DFT results

formula	symmetry	case	method	remark	result
Ti4MnRh3	P4/mmm	-	PBEsol	-	mean atomic volume 14.0 Å^3/atom
La3CoBi	R-3m	-	PBEsol	-	N(E) within ~0.4 eV of EF 0.896 states/eV per atom
Sr2AlGeAs	P-1	Si dopant on a Ge site (Si_Ge), 1 out of 6	SOGGA11	doubtful: it includes the strain energy of another functional's geometry	substitution energy E_sub 0.50 eV
Cd2HgZn3Se6	Cm	Bi dopant on a Se site (Bi_Se) (next to 1 Cd, 2 Hg and 1 Zn), 1 out of 18	HSE06	-	calculated largest energy gap near the Fermi level 0.541 eV; calculated E_LUMO − E_HOMO 0.000 eV
(100) Zr2AuAg surface	I4/mmm	t_film = 6.3 Å	EAM (force field)	-	γ_surf 1.32 J/m2
Mg3CdZn4O8	P3m1	neutral vacant O site (Va_O) (site 6 of 8), 48-atom simulation cell, with respect to the elemental phases	r2SCAN	-	defect formation enthalpy ΔHf 5.08 eV
V6WO12	R-3	-	PBEsol	-	elastic constant C13 165.4 GPa; elastic constant C33 362.3 GPa; elastic constant C44 100.1 GPa; largest on-site spin moment 1.525 μB; Poisson's ratio (Hill) 0.347; longitudinal sound speed in the polycrystalline material 7.371 km s⁻¹
(100) Cs2VCl4Br2 surface	I4/mmm	t_film = 11.0 Å	LDA	-	N(E) within ~0.2 eV of EF 0.865 states/eV per atom; spin polarization ratio near the Fermi energy 100 %; largest on-site spin moment 1.058 μB
(010) LuBiO4 surface	C2/c	t_film = 16.4 Å	SevenNet-l3i5 (machine-learned potential)	-	γ_surf 1.20 J/m2
Hf2Co2Zn	-	thin film exposing the (010) face, around 10 Å in thickness, indices relative to the ordered structure's axes, outermost Co exchanged for Ni	r2SCAN	-	N(E) within ~0.2 eV of EF 0.754 states/eV per atom
α′-Ag3In	Pm-3m	Ni dopant on an Ag site (Ni_Ag), 1 out of 24	HSE06	doubtful	N(E) within ~0.4 eV of EF 0.286 states/eV per atom
(11-20) Hf3N surface	P6_322	t_film = 11.0 Å	PBEsol	-	N(E) within ~0.2 eV of EF 0.937 states/eV per atom
Ca3PBr2Cl	P4/mmm	-	mBEEF	-	mean atomic volume 28.8 Å^3/atom
TaWSe4	Pmma	atomically thin sheet, 2 ML	HSE06	-	work function Φ 5.53 eV
ordered Mo3Sb0.5As0.5	Pm-3	-	SevenNet-0 (machine-learned potential)	-	formation energy per atom -0.08 eV/atom
Sr2ZnGa4Al3	P-4m2	neutral Al antisite on the Ga site (Al_Ga) (site 1 of 3), 30-atom simulation cell	PBEsol	-	N(E) within ~0.4 eV of EF 0.252 states/eV per atom